First-principles data

At the r2SCAN+rVV10 level, RbB2F7 (C2, monoclinic) shows a volume of 13.7 Å³ per atom.
According to r2SCAN, Ba2Mg4Cu11 (P-3m1) has a net moment of 0.00 μB per atom.
At the r2SCAN+rVV10 level, Th2AlH5 (I4/mcm, tetragonal) shows a net moment of 0.00 μB per atom.
According to r2SCAN, LiRhSe2 (P-3m1) has a static permittivity of 20.0.
At the r2SCAN level, Zr3Rh4 (R-3, rhombohedral) shows a density of 9.55 g/cm³, an energy above competing phases of -8 meV/atom, a cohesive energy of 6.42 eV/atom and a states at Fermi level of 0.61 per eV per atom.
According to r2SCAN, TiNbH4 (P4/mmm) has a resistivity at 300 K of 22.9 μΩ cm.
According to r2SCAN+rVV10, PdCdAs (F-43m, cubic) has a share of sunlight that a flat surface absorbs of 45 % and a plasmonic quality −ε1/ε2 at 800 nm of 0.08.
According to HSE06, ZrV2O7 (R-3m) has a net moment of 0.00 μB per atom.